| crystal | space group | system | functional | remark | energy of substitution [eV] |
|---|---|---|---|---|---|
| Cd4HgS3Te2 | No. 8 | antimony-for-tellurium substitution (site 1 of 2), 1 of 6 replaced | r2SCAN | - | 1.6 |
| NbW3Si8 | P4/mmm | Sb substituting for Si (site 4 of 4), 1 in 32 | PET-OMAD-S (machine-learned potential) | - | 1.7 |
| Ag3CuIn4Te8 | P-4 | Tl substituting for In (site 2 of 3), 1 in 8 | r2SCAN | - | 0.8 |
| Cs2Rb2OBr2 | I4/mmm | F substituting for O, 1 in 5 | LDA | doubtful: it includes the strain energy of another functional's geometry | -2.0 |
| sodium palladium germanide (NaPd3Ge2) | No. 74 | platinum-for-palladium substitution (site 2 of 2), 1 of 18 replaced | HSE06 | - | 0.0 |
| M-type gadolinium orthotantalate | No. 15 | aluminum-for-tantalum substitution, 1 of 4 replaced | MACE-MPA-0 (machine-learned potential) | - | 4.9 |
| calcium indium germanide (Ca3In4Ge2) | No. 157 | lead-for-indium substitution (12-fold site), 1 of 12 replaced | vdW-DF3-opt2 | doubtful: it includes the strain energy of another functional's geometry | 0.3 |
| YSc4Ir5 | P4/mmm | Ta substituting for Sc (8-fold site), 1 in 16 | r2SCAN | - | 1.1 |
| Hf2SnSSe5 | No. 8 | antimony-for-selenium substitution (site 3 of 3), 1 of 30 replaced | PET-OMAD-S+D3(BJ) (machine-learned potential) | - | 1.7 |
| manganese rhodium nitride (Mn3RhN) | No. 115 | aluminum-for-rhodium substitution, 1 of 8 replaced | PBEsol | - | -0.3 |
| Ag2Cu7 intermetallic | No. 148 | platinum-for-copper substitution (next to 6 Ag and 6 Cu), 1 of 28 replaced | r2SCAN | - | -0.4 |
| L12 AuCu3 | Pm-3m | Ge substituting for Au, 1 in 8 | optB86b-vdW | doubtful: it includes the strain energy of another functional's geometry | 0.3 |
| InGa7Te3Se5 | No. 156 | tin-for-gallium substitution (site 3 of 7), 1 of 21 replaced | PET-OMat-S (machine-learned potential) | doubtful: it includes the strain energy of another functional's geometry | 0.8 |
| L12 TaRh3 | - | lithium-for-rhodium substitution, 1 of 24 replaced | r2SCAN | - | 1.3 |
| Hf2PdSi2 | P4/mbm | Ti substituting for Hf, 1 in 12 | r2SCAN | - | 0.2 |
| dinickel boride | No. 140 | hafnium-for-nickel substitution, 1 of 16 replaced | r²SCAN+rVV10 | - | 0.0 |